DFT results

amorphous multicomponent oxide with In, Ga and Zn cations in a mole ratio of 1:3:2, Zn atom (bonded to 4 O; 3.64 Å from the defect) at interstitial H (charge -1; as H on metal; nearest metals Ga at 1.5 Å, Zn at 2.5 Å, In at 2.5 Å, Ga at 3.0 Å and Zn at 3.4 Å) by r2SCAN (remark: not checked against measurements; a learned potential made the glass; usually not the lowest form at this charge; without the cell's charged background, about 0.2 eV higher per unit of positive charge; with the core hole its sign may differ) => initial-state Zn 1s core-level binding energy shift relative to the Zn average in the defect-free film -0.41 eV, initial-state chemical shift of the Zn 1s XPS binding energy from the same atom's defect-free value -0.60 eV